Compound  Symmetry  System  Theory  Remark  Result
HfO₂:Ba (Pca2₁, 6.25% cation-site substitution, 3.12% of O sites vacant for charge balance)  -  Hf₃₀Ba₂O₆₂ SQS supercell, one configuration, matched to the polar phase's (111) plane at -2% biaxial strain, own lowest-energy orientation  r2SCAN meta-GGA  not checked against measurements  energy relative to the polar Pca21 film 0.0 meV per formula unit
Si₀.₅Ge₀.₅(100), dimers OH-terminated on Si and H-terminated on Ge, alternating sides along the row  -  band of the antisymmetric Hf-N stretch of N bonded to two C and Hf (mixed with the rock of CH3 bonded to N; symmetric N-C stretch of CH3 bonded to N; 2 modes per cell) at the reacting site after the step O-H* + Hf(NMe2)4 → O-Hf(NMe2)3* + HNMe2, 1.2 nm² supercell  rev-vdW-DF2  one random arrangement of the alloy; the product may have lower forms  harmonic wavenumber (intensity-weighted mean) 526 cm-1
gas-phase dissociative electron attachment e⁻ + RuH(iPr-amd)(CO)2 → Ru(iPr-amd)(CO)2⁻ + H  -  iPr-amd: N,N'-diisopropylacetamidinato  r2SCAN-D4//ωB97X-D3(BJ)  not checked against measurements  thermochemical threshold energy at 0 K 1.04 eV
AlN  -  complex formed by Mg replacing Al and Mg replacing Al, charge +1, spin 3/2, about C1 symmetry, nucleus: Mg with 4 N at 1.97 to 2.13 Å, part of the defect, 2.05 Å from the atom with the most spin  HSE06 hybrid DFT  the isotropic part lacks core polarization  principal ²⁵Mg hyperfine value (smallest in size) 3.60 MHz; principal ²⁵Mg hyperfine value (middle in size) 5.13 MHz; principal ²⁵Mg hyperfine value (largest in size) 6.46 MHz
β-Si₃N₄(0001) functionalized with 6.0 NH₂ and 6.0 NH per square nanometer  -  reaction Ta-N-H* + Ti(NMe2)4 → Ta-N-Ti(NMe2)3* + HNMe2 (next cycle's ligand exchange; following N-H* + TaCl5 → N-TaCl4* + HCl and then N-TaCl4* + NH3 → N-TaCl3(NH2)* + HCl and then N-TaCl3(NH2)* + NH3 → N-TaCl2(NH2)2* + HCl and then N-TaCl2(NH2)2* + NH3 → N-TaCl(NH2)3* + HCl and then N-TaCl(NH2)3* + NH3 → N-Ta(NH2)4* + HCl; the grafted Ta is bonded to one NH of the surface), 1.50 nm² surface cell  r2SCAN+rVV10  this method missed its lab check on barriers; a lower path may exist; other bonds change too  activation barrier (from the start of the path) 0.64 eV; transition-state energy (relative to the separated reactants) -0.60 eV; reverse barrier (from the adsorbed products) 0.53 eV; overall barrier (largest rise from any state to a later one, desorption included) 0.86 eV
surface dissociation step CH₃CH(CH₃)NH₂* + * → CH₃CH(CH₃)NH* + H* on Co/Si-terminated CoSi₂(110)  -  -  harmonic transition-state theory on r2SCAN+rVV10//rev-vdW-DF2  the same calculation in rev-vdW-DF2 missed its lab check on barriers  log10 of the forward rate constant in s⁻¹ (200 °C) 6.4; log10 of the forward rate constant in s⁻¹ (300 °C) 7.6; log10 of the forward rate constant in s⁻¹ (400 °C) 8.4; log10 of the backward rate constant in s⁻¹ (300 °C, per site at unit coverages) 1.9; log10 of the reaction probability per collision from the gas (300 °C) 0.0
reaction Ru(C6H6)(chd)* → Ru(cyclo[CCHCHCHCHCH])(chd)* + H* on Ru(10-15) precovered with 1.2 chd per nm²  -  1.69 nm² cell, chd: 1,3-cyclohexadiene  harmonic transition-state theory on RPBE//rev-vdW-DF2  an adsorbate's ring lies on the surface, and has nearly left its metal; may be too fast, as any rise to the separated fragments isn't counted  log10 of the forward rate constant in s⁻¹ (200 °C) 3.3; log10 of the forward rate constant in s⁻¹ (300 °C) 5.0; log10 of the forward rate constant in s⁻¹ (400 °C) 6.2
NiCl* on NiSi₂(111) (Si-terminated) with 15.6 Ni per nm² pre-adsorbed  -  1.15 nm² surface supercell  rev-vdW-DF2  -  net Bader charge on the adsorbate -0.33 e; work function change on adsorption 0.27 eV; highest harmonic wavenumber of the adsorbate 335 cm-1
α-cristobalite SiO₂(101) with a single-silanol density of 4.9 nm⁻²  -  band of the O-H stretch of weakly hydrogen-bonded OH bonded to Si (the higher in wavenumber of 2 such; 2 modes per cell) at the reacting site before the step O-SiMe3* + ZrCl4 → O-ZrCl3* + SiMe3Cl (earlier: SiMe3(NMe2) binds at O-H and loses NMe2 as HNMe2), 1.6 nm² supercell  r2SCAN+rVV10  not checked against measurements  infrared intensity (per cell, field normal to the surface) 2.1 km/mol
bare a-Al₂O₃  -  one impact of a neutral 35 eV Ar atom, normal incidence, aimed at a point 0.1 Å from the middle of the widest gap between the top atoms, trajectory passing 0.60 Å from O 1.6 Å below the top and 1.78 Å from Al 1.7 Å below the top, slab at 0 K  r2SCAN molecular dynamics  one trajectory, not a mean; a learned potential made the glass  kinetic energy of the atoms that stay (at the run's end, after 299 fs) 7.63 eV; gain in potential energy (at the run's end, after 299 fs) 12.97 eV; energy carried off by the damping that stands for the surrounding solid (at the run's end, after 299 fs) 11.89 eV
Ni(N,N,N',N'-tetramethylethylenediamine)Cl₂* + AlI₃* → Ni(N,N,N',N'-tetramethylethylenediamine)Cl* + AlClI₃* on Al-terminated Ni₂Al₃(10-11)  -  tmeda: tetramethylethylenediamine  RPBE//rev-vdW-DF2  further bonds break past the saddle  activation barrier from the separately adsorbed reactants 0.53 eV
BH₃* decomposition to BH₂* and H* on the (211) face of rhodium carrying 1.7 acetylacetonate groups per square nanometer  -  1.78 nm² cell, acac: acetylacetonate  harmonic transition-state theory on optB88-vdW//rev-vdW-DF2  the same calculation in rev-vdW-DF2 missed its lab check on clean surfaces' barriers; any barrier to entering the layer is left out  log10 of the reaction probability per collision from the gas (300 °C, if the layer doesn't block it) 0.0
TeO₂ in the amorphous state  -  reaction Te-O + NH3 → Te-NH2 + H-O of one molecule with one Te-O bond, at one 1.84 Å bond picked for a low transition state, with the attacked Te bonded to 4 O, and the leaving O to 1 Te  PBE0-D3(BJ) on r2SCAN+rVV10 geometries  the same calculation in r2SCAN+rVV10 missed its lab check on reaction energies; a learned potential made the glass; the attacked bond doesn't fully break  reaction energy (from the free gas and the empty glass, negative if favourable) 0.31 eV
GaN  -  complex formed by Mn replacing Ga and In replacing Ga, charge +2, spin 1, about C1 symmetry, nucleus: Mn with 4 N at 1.78 to 1.82 Å, part of the defect and with the most spin  r2SCAN on HSE06 geometries  not checked against measurements  quadrupole coupling eQVzz/h of ⁵⁵Mn -9.78 MHz
BN  F-43m  B on N's site, net spin 0 μB at charge +4 and 1 μB at charge +3  HSE06 hybrid DFT  one charge is never the lowest (negative U); an unsure charge correction; such barriers missed their lab check, and real ones can be far lower  Marcus capture barrier (electron capture at charge +4) 1.62 eV; classical capture barrier from the configuration-coordinate curves (hole capture at charge +3) 0.20 eV; Marcus capture barrier (hole capture at charge +3) 0.15 eV
substitutional Ru on the Ni site at the Σ7(321)[-111] symmetric tilt grain boundary in CsCl-type NiAl  -  1.09 solutes per nm² of boundary  r2SCAN meta-GGA  not checked against measurements  segregation energy from the same sort of site in bulk NiAl (negative if bound) (most stable site) -0.16 eV
m-ZrO₂  -  complex formed by Ti replacing Zr and Ge replacing Zr, charge +1, spin 1/2, about C1 symmetry, nucleus: O with 1 Ti at 2.02 Å, 2 Zr at 2.23 to 2.35 Å and 1 O at 2.30 Å, with the most spin  DD-PBE0 on HSE06 geometries  a lower, rearranged state exists  isotropic ¹⁷O hyperfine coupling a -56.3 MHz; axial ¹⁷O hyperfine coupling b (A∥ = a + 2b) -108 MHz; quadrupole coupling eQVzz/h of ¹⁷O -10.5 MHz; net spin on the atom (in its Voronoi cell) 0.696 electrons
gaseous BCl3(SMe2)  -  name: trichloro(dimethyl sulfide)boron  binary-encounter-Bethe (BEB) theory on Hartree-Fock orbitals with an ωB97M-V threshold  this method missed its lab check  peak total electron-impact ionization cross section 20.0 Å²
monoclinic HfO₂  #14  Si interstitial  HSE06 hybrid DFT  -  distance from the Si atom to its nearest neighbour, O (charge -2) 1.84 Å
3C-SiC  F-43m  C on Si's site next to C on Si's site, in its lowest form at each charge  HSE06 hybrid DFT  not checked against measurements  transition level above the valence band top at a hydrostatic volume change of +1.5% (+2/+1) 0.206 eV; transition level above the valence band top at +2% biaxial strain in the (001) plane in the most favourable orientation (+2/+1) 0.075 eV; transition level above the valence band top at -1% strain under uniaxial stress along [110] in the most favourable orientation (+2/+1) 0.114 eV; transition level above the valence band top at +1% strain under uniaxial stress along [110] in the most favourable orientation (+2/+1) 0.176 eV
Mo deposition on an Mo(111) substrate by thermal ALD with sequential exposures to Mo(C₆H₆)₂ and then O₂  -  doses: 10 Pa for 2 s then 100 Pa for 10 s, with 5 s purges  a mean-field microkinetic model on r2SCAN+rVV10//rev-vdW-DF2 (worse than guessing on published processes)  this model missed its lab check; the growth of metal is probably false, as such processes give oxides; the model has no sink for the precursor's carbon, so any that stays limits growth; saturation is unsure, as dense layers rebuild the surface  lowest temperature of the ALD window (scanned from 50 to 400 °C) 350 °C
fluorine incorporated in place of oxygen in an amorphous oxide of In, Ga and Zn in the atomic ratio 2:2:1  -  for EF at the conduction band minimum and ½F₂ and ½O₂ reservoirs, at the oxygen site formerly bound to indium at 2.05, 2.13 and 2.16 Å  r2SCAN meta-GGA  a learned potential made the glass; not checked against measurements; one site in one model; includes a lasting rearrangement of the glass  formation energy (charge -1) -0.19 eV
gas-phase protolysis Rh(hfac)(CO)2 + HN(CH3)2 → Rh(N(CH3)2)(CO)2 + Hhfac  -  Hhfac: hexafluoroacetylacetone (enol), hfac: hexafluoroacetylacetonate  ωB97X-D3(BJ)  -  reaction entropy at 298 K and 1 bar 30.2 J/(mol K); zero-point contribution to the reaction enthalpy -3.1 kJ/mol
a shorted capacitor of wurtzite Al0.67Sc0.33N (0001) between Mo(110) electrodes  -  8 cation planes thick, ordered alloy with zigzag chains of the rarer cation, bcc Mo strained to fit the film, single domain, with Mg in place of all the outermost cations at its top interface, polarized away from the top interface, at the interface that the polarization points away from  r2SCAN+rVV10  not checked against measurements  areal density of contacts from the film's N to the electrode's Mo 25.3 per nm²; shortest length of contacts from the film's N to the electrode's Mo 1.88 Å; mean length of contacts from the film's N to the electrode's Mo 2.17 Å; areal density of contacts from the film's Mg to the electrode's Mo 28.9 per nm²; shortest length of contacts from the film's Mg to the electrode's Mo 2.66 Å; mean length of contacts from the film's Mg to the electrode's Mo 3.05 Å
non-crystalline In–Ga–Zn oxide with [In]:[Ga]:[Zn] = 1:3:6  -  H atom (of a hydroxyl; nearest O at 0.980 and 1.89 Å; its O has Ga at 1.92 Å (which has 4 O), Zn at 1.98 Å (4 O)) at interstitial H (charge -1; as a hydroxyl; nearest metals Zn at 2.4 Å, Ga at 2.4 Å, Ga at 2.6 Å, Ga at 2.8 Å and Zn at 3.1 Å)  HSE06 on r2SCAN geometries  such values missed their lab check, which had only other elements; a learned potential made the glass; metals trap two of the electrons, and in HSE06 such forms are almost never as stable as charge +1  quadrupole coupling C_Q of ²H 0.247 MHz; field-gradient asymmetry η 0.06
HfO₂:Tm (Pca2₁, 6.25% cation-site substitution, 1.56% of O sites vacant for charge balance)  -  fully relaxed, one Hf₃₀Tm₂O₆₃ SQS, uniform switching through the tetragonal P4_2/nmc structure  DFT (PBEsol)  not checked against measurements; the tetragonal structure is distorted  switching barrier 61.7 meV per formula unit; energy of the reversed state relative to the start, with the dopants left in place 12.9 meV per formula unit; spontaneous polarization (half the charge switched along c) 49.9 μC/cm²
amorphous In-Zn-O with In:Zn = 2:1  -  O atom (neighbours In at 2.07 Å (which has 5 O), In at 2.10 Å (5 O), In at 2.13 Å (5 O); 2.63 Å from the defect) at an O vacancy (charge 0; the missing O was bonded to 3 In and 1 Zn; nearest metals In at 1.6 Å, In at 2.1 Å, In at 2.4 Å, Zn at 2.7 Å and In at 3.7 Å)  r2SCAN with a full core hole  such values missed their lab check; a learned potential made the glass; it may ionize in a larger cell  shift of the onset of the O K-edge absorption (relative to the same atom without the defect) 0.01 eV; shift of the centroid of the O K-edge absorption (relative to the same atom without the defect) 0.12 eV
single-layer MoS₂ with an amorphous HfO₂ overlayer  -  O atom (bonded to 1 H at 0.99 Å and 3 Hf at 2.27 to 2.29 Å; bonded to the added H; 5.0 Å into the amorphous HfO2 from the interface) at interstitial H (charge +1; 5.4 Å into the amorphous HfO2 from the interface) in a stack  r2SCAN ΔSCF on HSE06+D3(BJ) geometries  atoms' shifts narrowly missed their lab check; one small model of the interface  core-level O 1s binding-energy shift (relative to the mean line inside the amorphous HfO2 without the defect) 1.65 eV
Pt  Fm-3m  Br trapped at a vacancy, Br next to 12 Pt, including the vacancy's formation, Br taken from HBr with release of H2  r2SCAN+rVV10 on rescaled r2SCAN geometries  not checked against measurements; run without spin, though r2SCAN would give the crystal moments  solution energy (without zero-point energy) 3.25 eV; solution energy (with zero-point energy from r2SCAN) 3.25 eV
rhombohedral LaAlO₃  #167  vanadium replacing Al, total magnetic moment 1 μB for q = +1 and 2 μB for q = 0  HSE06 hybrid DFT  such values missed their lab check  relaxation energy (charge +1, from the geometry of charge 0) 1.02 eV; Huang Rhys factor (charge +1, from the geometry of charge 0) 22; effective phonon energy (charge +1, along the +1/0 configuration coordinate) 39 meV; relaxation energy (charge 0, from the geometry of charge +1) 1.04 eV; Huang Rhys factor (charge 0, from the geometry of charge +1) 23; effective phonon energy (charge 0, along the +1/0 configuration coordinate) 39 meV
Ar at the coincidence interface of Cu(111) with N-terminated TiN(111)  -  one solute atom per 0.66 nm², matched at 4:3 surface cells, rotated by 30°, TiN strained by -2.4% and -2.4%  r2SCAN meta-GGA  this method missed its lab check; an idealized interface, with no sites tried inside the TiN  Rice-Wang change in the work of separation per solute atom (negative if embrittling) (solute on the Cu fracture surface) -5.27 eV; change in the work of separation per area (solute on the Cu fracture surface) -1.27 J/m²
amorphous Ga-Zn-O with Ga:Zn = 2:1  -  O atom (neighbours Ga at 1.82 Å (which has 4 O), Ga at 1.92 Å (5 O), Ga at 1.94 Å (4 O); 2.7 Å from the defect) at an O vacancy (charge 0; the missing O was bonded to 2 Ga and 1 Zn; nearest metals Zn at 1.5 Å, Ga at 1.6 Å, Ga at 1.8 Å, Ga at 3.1 Å and Ga at 3.3 Å)  LAK on r2SCAN geometries  such values missed their lab check; a learned potential made the glass  quadrupole coupling C_Q of ¹⁷O 4.34 MHz; field-gradient asymmetry η 0.71